| crystal | space group | case | method | remark | result | measured |
|---|---|---|---|---|---|---|
| TaNbMoP3 (tantalum niobium molybdenum phosphide) | Amm2, no. 38 | -1% uniaxial strain along [100] | GGA-PBEsol | - | density of states within about 0.4 eV of the Fermi energy 0.346 states/eV per atom; energy relative to the unstrained structure 1.389 meV/atom; uniaxial normal stress (compression negative) -3.075 GPa | - |
| WMo2VS8 (tungsten molybdenum vanadium sulfide) | P3m1, no. 156 | +3% biaxial strain in the (0001) plane | PBE+D3(BJ) | - | density of states within about 0.4 eV of the Fermi energy 0.155 states/eV per atom; degree of spin polarisation around EF -28.56 %; maximum atom-resolved spin moment 0.748 μ_B; energy relative to the unstrained structure 24.70 meV/atom; avg. in-plane stress (+ = tension) 7.471 GPa | - |
| orthorhombic dinickel silicide | - | - | GGA-PBEsol | - | density of states within about 0.4 eV of the Fermi energy 0.418 states/eV per atom | - |
| Ir2AgCuAl12 intermetallic | P3m1, no. 156 | at 15 GPa | GGA-PBEsol | - | density of states within about 0.4 eV of the Fermi energy 0.342 states/eV per atom | - |
| Zr5HfN6 (zirconium hafnium nitride) | Pmmm, no. 47 | - | optB88-vdW | - | density of states within about 0.4 eV of the Fermi energy 0.314 states/eV per atom | - |
| TaW2MoSe8 (tantalum tungsten molybdenum selenide) | Pmm2, no. 25 | -2% biaxial strain in the (010) plane | PBE+D3(BJ) | doubtful | density of states within about 0.4 eV of the Fermi energy 0.277 states/eV per atom | - |
| Ta2NbAl9 | C2/m | - | SCAN | - | density of states within about 0.4 eV of the Fermi energy 0.141 states/eV per atom | - |
| RuCoCu4Al6 intermetallic | P2/m, no. 10 | at 3 GPa | GGA-PBEsol | - | density of states within about 0.4 eV of the Fermi energy 0.427 states/eV per atom | - |
| VW3S4Te4 | P3m1, no. 156 | - | GGA-PBE | - | density of states within about 0.4 eV of the Fermi energy 0.192 states/eV per atom; degree of spin polarisation around EF -30.42 %; maximum atom-resolved spin moment 0.889 μ_B | - |
| HfNbO4 (hafnium niobium oxide) | I41/a, no. 88 | - | GGA-PBE | doubtful | density of states within about 0.4 eV of the Fermi energy 0.631 states/eV per atom | - |
| ReMo3S5Se3 | P3m1, no. 156 | +1.6% biaxial strain in the (0001) plane | PBE+D3(BJ) | - | density of states within about 0.4 eV of the Fermi energy 0.241 states/eV per atom; degree of spin polarisation around EF 15.48 %; energy relative to the unstrained structure 5.764 meV/atom; avg. in-plane stress (+ = tension) 3.106 GPa | - |
| BaSr2Nb3O9 | P4/mmm | +2.4% biaxial strain in the (110) plane | GGA-PBE | - | density of states within about 0.4 eV of the Fermi energy 0.256 states/eV per atom; avg. in-plane stress (+ = tension) 6.562 GPa | - |
| HfZr4V2N7 (hafnium zirconium vanadium nitride) | Cm, no. 8 | -1% biaxial strain in the (001) plane | GGA-PBEsol | - | density of states within about 0.4 eV of the Fermi energy 0.405 states/eV per atom; energy relative to the unstrained structure 4.006 meV/atom; avg. in-plane stress (+ = tension) -5.838 GPa | - |
| CdMn5Se6 (cadmium manganese selenide) | C2/m, no. 12 | on the lattice of CdMn5Te6 | LDA | - | density of states within about 0.4 eV of the Fermi energy 0.686 states/eV per atom; degree of spin polarisation around EF 11.78 %; maximum atom-resolved spin moment 3.937 μ_B | - |
| Cs4PF | Pmn21 | +3% biaxial strain in the (001) plane | GGA-PBEsol | - | density of states within about 0.4 eV of the Fermi energy 0.308 states/eV per atom; energy relative to the unstrained structure 6.501 meV/atom; avg. in-plane stress (+ = tension) 0.801 GPa | - |
| Fe5Si3 | P63/mcm | -3.6% biaxial strain in the (0001) plane | GGA-PBEsol | - | density of states within about 0.4 eV of the Fermi energy 0.900 states/eV per atom; degree of spin polarisation around EF -20.03 %; maximum atom-resolved spin moment 1.497 μ_B; energy relative to the unstrained structure 42.40 meV/atom; avg. in-plane stress (+ = tension) -16.87 GPa | unstrained Fe5Si3 (D8_8 (Mn5Si3 type), P63/mcm): ordered moment = 1.55 μB (for Fe, 0 K, 6g site) |
| Ni9Al3C | P4/mmm | on the lattice of Ni9Ga3C | GGA-PBE | - | density of states within about 0.4 eV of the Fermi energy 0.651 states/eV per atom | - |
| Ga4GeTe8 | C2/m | - | r²SCAN | - | density of states within about 0.4 eV of the Fermi energy 0.204 states/eV per atom | - |
| W2Ta2S5Se3 | Cm, no. 8 | +4.5% biaxial strain in the (100) plane, other dimensions held | PBE+D3(BJ) | - | density of states within about 0.4 eV of the Fermi energy 0.392 states/eV per atom; energy relative to the unstrained structure 55.22 meV/atom; avg. in-plane stress (+ = tension) 9.701 GPa | - |
| Ta3WSi2 (tantalum tungsten silicide) | C2, no. 5 | +3.6% shear strain between [001] and [010] | r²SCAN | - | density of states within about 0.4 eV of the Fermi energy 0.569 states/eV per atom; energy relative to the unstrained structure 8.098 meV/atom; shearing stress (τ) 4.661 GPa | - |
| InAu3O2 (indium gold oxide) | Pmma, no. 51 | +1.5% uniaxial strain along [001] | rev-vdW-DF2 | - | density of states within about 0.4 eV of the Fermi energy 0.191 states/eV per atom | - |
| TaNbMo2Ni12 | Pmm2 | -2.25% biaxial strain in the (001) plane, other dimensions held | GGA-PBEsol | - | density of states within about 0.4 eV of the Fermi energy 0.639 states/eV per atom | - |
| TiNbVN3 | C2 | - | GGA-PBE | - | density of states within about 0.4 eV of the Fermi energy 0.561 states/eV per atom; degree of spin polarisation around EF 10.89 %; maximum atom-resolved spin moment 0.672 μ_B | - |
| Nb4RbO5F | P4/mmm, no. 123 | - | GGA-PBEsol | - | density of states within about 0.4 eV of the Fermi energy 0.237 states/eV per atom | - |